Calculations on MoCl5 adsorbed on a full inhibitor layer of acetic acid (bound by AcOH → C2H3O2* + ½ H2; 6.7 per nm²) on clean (111) surface of copper (in-plane cell area 1.48 nm²) with transition-state theory on rev-vdW-DF2//r²SCAN+rVV10 (remark: not checked against measurements; the adsorbed precursor is ionized, so this holds only at about one per cell; with estimated vibrations) yield an activation energy for molecular desorption from the Arrhenius equation at 400 °C of 0.84 eV, a lg(k$_{des}$/s⁻¹), molecular desorption, T = 250 °C of 8.7, a lg(k$_{des}$/s⁻¹), molecular desorption, T = 400 °C of 10.6 and a lg(k$_{des}$/s⁻¹), molecular desorption, T = 550 °C of 11.7.
With RPBE ΔSCF on r²SCAN+rVV10 geometries, we obtain for a C atom (in C5HF6O2; bonded to 3 F and C; one of 2 alike) of reacted hexafluoroacetylacetone (enol) (split into C5HF6O2 (on Mo) and H (on O)) on Mo(110)-(2×1) with 0.5 ML of O in threefold hollow sites (adsorption density 0.89 nm⁻²) (remark: not checked against measurements; other products may be lower) a core-level C 1s binding-energy shift (relative to C bonded to 3 F and C in gaseous Hhfac, 1.32, 1.34, 1.35 and 1.54 Å from its heavy neighbours, after adding the adsorbate-free surface's work function) of -2.46 eV.
With HISS, we obtain for interstitial H near the interface of Si3N4 on the polar faces of Al0.25Ga0.75N (1.7 Å into the amorphous Si3N4 from interface 1, the metal face, (0001), of Al0.25Ga0.75N against Si3N4, bonded to 1 N at charge +1, bonded to 1 Ga at charge -1) (remark: one site in one model; shallow levels aren't counted; the defect moves or rebonds away from this site) a stable defect charge at E$_{F}$ − E$_{V}$ = 0, with E$_{V}$ that of Al$_{0.25}$Ga$_{0.75}$N of 1 e and a stable charge state at the CBM of Al$_{0.25}$Ga$_{0.75}$N of -1 e.
Calculations on Al(CH3)2(ads) + TiI4(ads) → Al(CH3)2I(ads) + TiI3(ads) on Al-terminated γ-TiAl(110) with optB88-vdW//rev-vdW-DF2 (remark: the same calculation in rev-vdW-DF2 missed its lab check; an adsorbed state has a lower form, perhaps behind a barrier; a lower minimum lies just before the saddle; no saddle, and the path may rise further; a reactant or product has no intact minimum; the top lies below the separated reactants or products) yield an E$_{max}$(proposed path) − ΣE(separately adsorbed reactants) of -1.56 eV.
Calculations on P-decorated Σ5 (210)[001] symmetric tilt GB in face-centred cubic Rh (at interstitial sites, 3.1 atoms nm⁻² of solute) with PBEsol + Landauer transport (remark: the same calculation in r2SCAN missed its lab check on pure metals' clean boundaries; may not be converged) yield a solute-induced increase in specific grain boundary resistance of 0.070 fΩ m², a specific resistance of 0.387 fΩ m², a ⟨R⟩, average electron reflection probability of 47.6 % and an area-normalized Landauer conductance of 1.228 ×10¹⁵ S/m².
Calculations on the gas-phase reaction InCl(NMe2)2 → In(NMe2)2 + Cl with r²SCAN-D4//PBE0-D3(BJ) (remark: not checked against measurements; a structure keeps a stray imaginary mode) yield a ΔH$_{diss}$(298 K) of the bond of 366.6 kJ mol⁻¹.
With CCSD(T)//ωB97X-D3(BJ), we obtain for the gas-phase dissociative ionization e⁻ + InFBr → InF⁺ + Br + 2 e⁻ (remark: not checked against measurements) an E$_{th}$ (thermochemical, 0 K) of 11.24 eV.
With r²SCAN, we obtain for tetragonal (P42/nmc) HfO$_{2}$:Dy with Dy at a cation-site fraction of 12.5% and compensating V_O at an O-site fraction of 3.12% (σ = 0, single SQS configuration, Hf$_{28}$Dy$_{4}$O$_{62}$) (remark: not checked against measurements; the tetragonal cell is distorted, and is tetragonal only on average; the cell is held, and may deform if free) an average high-frequency dielectric constant ε$_{∞}$ of 4.63.
Calculations on the initial uptake of dicarbonyl(cyclopentadienyl)(ethyl)ruthenium after the inhibitor acetylacetone (enol) (100 Pa; a full layer wherever it stays) on bare Ru(0001) vs. a-SiO$_{2}$ (4.1 OH/nm²) (precursor supplied at 10 Pa) with transition-state theory on optB88-vdW//r²SCAN+rVV10 (no better than guessing on published processes) (remark: r2SCAN+rVV10 missed its lab check on sticking probabilities; first steps on ideal surfaces, not a film's selectivity; one patch of a glass that a learned potential made; the slab has a lower form; this approach missed its lab check on selectivity; uptake on Ru(0001) may be too high; uptake on SiO2 is rough) yield a log10 of the ratio of the uptake rate on Ru(0001) to that on SiO$_{2}$ at 150 °C of -6.6, a log10 of the ratio of the uptake rate on Ru(0001) to that on SiO$_{2}$ at 250 °C of -5.7 and a log10 of the ratio of the uptake rate on Ru(0001) to that on SiO$_{2}$ at 350 °C of -5.1.
Calculations on Ca$_{2}$ZrO$_{4}$ in the Ruddlesden-Popper structure (stress-free, space group Pbca) with r²SCAN+rVV10 (remark: not checked against measurements) yield an effective coordination number (ECoN) of Zr of 6, a greatest distance of any Zr atom from its ideal site of 0.00 angstrom and a greatest distance of any O atom from its ideal site of 0.65 angstrom.
Calculations on an Al atom (bonded to 2 C and Cl, and to O of the surface) of intact adsorbed AlMe2Cl on amorphous HfO$_{2}$ surface at a coverage of 6.7 OH per nm² (adsorption density 0.84 nm⁻²) with HSE06 ΔSCF on r²SCAN+rVV10 geometries (remark: its lab check passed, but had no case like this; one small patch, and a learned potential made the glass; its calibration, in a metal, may not carry over) yield an E$_{B}$(Al 2p3/2) (adsorbate-free surface E$_{vac}$ = 0, calibrated to one experimental line) of 77.43 eV.
Calculations on HNEt2 adsorbed on bare cubic TaN(100), distorted (intact molecule, surface coverage 0.65 nm^-2) with r²SCAN+rVV10 (remark: the thin slab distorts; the surface is metastable, as it has a lower form) yield a Bader charge on the adsorbate (net, positive for electron loss) of 0.01 e and a work function shift upon adsorption of -0.64 eV.
Calculations on SnO$_{2}$ (P42/mnm) with a substitutional bromine concentration of 1.7×10²¹ cm⁻³ (3.12% of the oxygen positions) (periodic array of neutral dopants, at the undoped r2SCAN lattice, site symmetry m, no spin-orbit coupling) with LAK on r²SCAN geometries (remark: not checked against measurements; another form is close in energy, and other methods may prefer it) yield a change in VBM energy due to doping, with the host atom cores as reference of -0.030 eV, a spectral weight retained by the valence band edge of 83 %, an atom-projected weight of Br at the valence band edge E$_{V}$ of 5.1 %, a doping-induced conduction band edge shift (aligned at the host cores) of -0.013 eV, a spectral weight P$_{Km}$(k) of the conduction band edge state of 96 % and a Br share of the CB edge of 1.8 %.
With transition-state theory on ωB97M-V//r²SCAN+rVV10, we obtain for tetrakis(tert-butoxo)hafnium adsorbed on a full inhibitor layer of trimethoxy(propyl)silane (bound by Si(nPr)(OMe)3 + H* → SiC5H13O2* + CH4O; 2.8 per nm²), less one molecule per cell, on amorphous SiO2 with 4.1 OH per nm² (1.45 nm² cell, gas at 10 Pa) (remark: not checked against measurements; crowded by its periodic images; one patch of a glass that a learned potential made; the slab has a lower form; with estimated vibrations) a common logarithm of the fraction of sites occupied by the intact molecule at equilibrium at 250 °C, disregarding reactions of -6.9.
Calculations on tetragonal (P42/nmc) Hf0.5Zr0.5O2 with Bi on 12.5% of the cation sites and compensating vacancies on 3.12% of the O sites (stress-free, one quasi-random Hf14Zr14Bi4O62 cell) with r²SCAN+rVV10 (remark: not checked against measurements; the tetragonal cell is distorted, and is tetragonal only on average) yield an average high-frequency dielectric constant ε$_{∞}$ of 5.13.
Calculations on an O atom (of a hydroxyl; neighbours Ga at 1.89 Å (which has 4 O), Zn at 1.96 Å (4 O); H at 0.988 Å; 0.99 Å from the defect) at interstitial H (charge +1; as a hydroxyl; nearest metals Ga at 2.3 Å, Zn at 2.6 Å, Ga at 2.7 Å, Zn at 2.9 Å and Zn at 3.1 Å) in a-GaZnO (Ga:Zn = 1:5) with HSE06 on r²SCAN geometries (remark: such values missed their lab check; a learned potential made the glass) yield a NQCC C_Q for ¹⁷O of -5.67 MHz and a quadrupolar asymmetry of 0.86.
Calculations on an isolated neutral Sn–Os atom pair (ΔE = E$_{pair}$ − ΣE_atom, lowest electronic state identified) with scalar-relativistic Hartree-Fock (remark: not checked against measurements) yield an interaction energy at a separation of 0.9 Å of 470.2 eV and an interaction energy at a separation of 1 Å of 299.2 eV.
Calculations on the reaction P=O + HF → P(F)-OH of one molecule with one P=O bond in P2O5-SiO2 glass with an atomic ratio Si:P of 8:1 (model composition Si$_{32}$P$_{4}$O$_{74}$) (at one 1.45 Å bond picked as typical, with the attacked P bonded to O at 1.45, O at 1.55, O at 1.55 and O at 1.59 Å, and the double bond's O to 1 P, at the transition state) with r²SCAN+rVV10 (remark: the glass is a bond-switching model) yield a partial charge of the attacked phosphorus from Bader analysis of 3.79 e, a net charge of the double-bond O atom (Bader partitioning) of -1.45 e, a Bader charge of the molecule-derived F of -0.79 e and a Bader charge q(H) of the transferred atom of 0.70 e.
Calculations on an O atom (bonded to 2 In, 1 Ga and 1 Zn at 2.02 to 2.25 Å) in amorphous phase of In-Ga-Zn-O with 2:1:3 cation stoichiometry (defect-free, melt-quenched sample 2) with r²SCAN with semicore states (remark: such values missed their lab check; a learned potential made the glass) yield a NQCC C_Q for ¹⁷O of -1.86 MHz.
With HSE, we obtain for an O vacancy near the interface of SiO$_{2}$ on Si$_{0.5}$Ge$_{0.5}$(001) at the in-plane lattice constant of Si (layer: amorphous SiO$_{2}$, distance from interface 2: 4.5 Å, bonded atoms: 2 Si) (remark: one site in one model) a net spin moment of the cell at charge +2 of 0.00 μB and a shortest Si···Si separation across the vacancy, charge state +2 of 5.64 angstrom.
Calculations on the initial uptake of tetrakis(ethylmethylamido)hafnium after the inhibitor acetylacetone (enol) (100 Pa; a full layer wherever it stays) on bare Cu(111) vs. a-SiO$_{2}$ (4.1 OH/nm²) (precursor supplied at 10 Pa) with transition-state theory on rev-vdW-DF2//r²SCAN+rVV10 (no better than guessing on published processes) (remark: this method missed its lab check on sticking probabilities; first steps on ideal surfaces, not a film's selectivity; one patch of a glass that a learned potential made; the slab has a lower form; this approach missed its lab check on selectivity; uptake on Cu(111) may be too high; uptake on SiO2 may be too high) yield a log10 of the ratio of the uptake rate on Cu(111) to that on SiO$_{2}$ at 150 °C of 0.0, a log10 of the ratio of the uptake rate on Cu(111) to that on SiO$_{2}$ at 250 °C of -0.4 and a log10 of the ratio of the uptake rate on Cu(111) to that on SiO$_{2}$ at 350 °C of -1.5.
With r²SCAN with HSE06 band edges, we obtain for the $\mathrm{Be_{Zr}}$ defect in tetragonal ZrO$_{2}$ (at the chemical-potential limit giving the lowest formation energy, Δμ(Be) = -4.85 eV, Δμ(Zr) = -8.96 eV (elemental references)) (remark: not checked against measurements) a defect formation energy E^f for a mid-gap Fermi level of 1.76 eV.
Calculations on an In atom (bonded to 6 O at 2.12 to 2.34 Å) (the lower in coupling of 2 such) in amorphous In-Zn oxide (In:Zn = 1:1) (defect-free, quenched sample 4) with r²SCAN (remark: such values missed their lab check, which had only other elements; a learned potential made the glass) yield a ¹¹⁵In nuclear quadrupole coupling constant (C_Q) of 171 MHz and a quadrupolar asymmetry of 0.67.
Calculations on a surface Zn atom (bonded to 3 O, and to Cl of the adsorbate; 1.7 Å below the adsorbate-free surface's top heavy atom) beside intact adsorbed Si2Cl6 on bare amorphous InGaZnO4 (coverage 0.86 per nm²) with r²SCAN on r²SCAN+rVV10 geometries (remark: one small patch, and a learned potential made the glass; at best metastable, as a reacted form is lower) yield a ground-state Bader charge of Zn of 1.28 e and a Bader charge on Zn in the core-hole state, including the charge of the hole of 1.86 e.
With r²SCAN-D4//ωB97X-D3(BJ), we obtain for the gas-phase ion-pair dissociation e⁻ + CoF$_{3}$ → CoF$_{2}$⁺ + F⁻ + e⁻ (remark: not checked against measurements) an E$_{th}$ (thermochemical, 0 K) of 10.91 eV.
With PBEsol + Boltzmann transport, we obtain for the Mg-Rh compound Mg$_{2}$Rh (I4/mmm) (remark: the same calculation in r2SCAN missed its lab check) an electrical resistivity due to phonon scattering at 295 K, current along a of 6.85 uOhm cm, a ρ$_{c}$(295 K), phonon-limited of 5.06 uOhm cm and an orientationally averaged phonon-limited resistivity at 295 K of 6.13 uOhm cm.
Calculations on the recoil ejection of O from the surface of initially bare TiN(100), then modified (N replaced by 2 O: 1.4 per nm²) (oxygen at the very top of the slab, attached through 1 O–Ti bond, recoiling perpendicularly outward, 0 K, 0.71 nm² cell) with r²SCAN (remark: not checked against measurements) yield an energy to remove a neutral O atom to infinity without relaxation of 7.50 eV.
Calculations on the zirconium adatom on a (110)-oriented, Zr-terminated surface of CuAl$_{2}$-structure Zr$_{2}$Si (without reconstruction, thermodynamically most stable termination) with RPBE (remark: the same calculation in r2SCAN missed its lab check on pure metals' adatoms; this ideal face wouldn't be stable in equilibrium) yield a migration energy barrier in the [001] direction of 0.90 eV, a ΔE$_{f}$ + ΔE$_{m}$ for diffusive transport along [001], stoichiometric crystal at 300 °C of 1.98 eV, a migration barrier across [001] of 0.90 eV and a Q$_{⊥}$ (E$_{f}$ + E$_{m}$) for diffusion perpendicular to [001], stoichiometric crystal at 300 °C of 1.98 eV.
Calculations on the aqueous equilibrium [Fe(H2O)6]³⁺ + NH3 ⇌ [Fe(NH3)(H2O)5]³⁺ + H2O with ωB97M-V/C-PCM//B3LYP-D4 with no outer waters (remark: the same calculation in ωB97M-V/SMD missed its lab check) yield a log10 of the complex formation constant at 25 °C of 8.6.
Calculations on the gas-phase ion-pair dissociation e⁻ + CF$_{3}$CH$_{2}$CH$_{3}$ → CF$_{3}$CH$_{2}$CH$_{2}$⁺ + H⁻ + e⁻ (parent molecule: 1,1,1-trifluoropropane) with CCSD(T)//ωB97X-D3(BJ) (remark: not checked against measurements) yield an E$_{th}$ (thermochemical, 0 K) of 12.43 eV.
With B3LYP-D4/C-PCM, we obtain for the third intermediate in the aqueous cleavage of the Ti-O bond of Ti(OH)3-OTi(OH)3 (a cluster model of TiO2) by H2PO4⁻ (3 further explicit waters, etchant at 1 mol/L, a path on which the metal first binds the new group; at this point: with the bond whole and a new group other than water on the metal) a d(Ti–O) for the bond to the leaving group of 2.244 angstrom.
Calculations on the etch step (*Si)3SiH + H2O(g) + H2O(g) → (*Si)2SiH(OH) + *SiH + H2O(g) (H2O breaking the Si-Si back bond, with a second H2O as the proton's relay) on Si(111) terminated with one H per outermost Si atom (1.15 nm² slab cell) with r²SCAN+rVV10 (remark: not checked against measurements) yield a total binding energy of the two co-adsorbed molecules before reaction (negative if bound) of -0.49 eV, a reaction energy at infinite separation of both reactants and products of 0.10 eV, an energy of the adsorbed products relative to the separated reactants, before desorption of -0.27 eV and a desorption energy of the volatile product of 0.38 eV.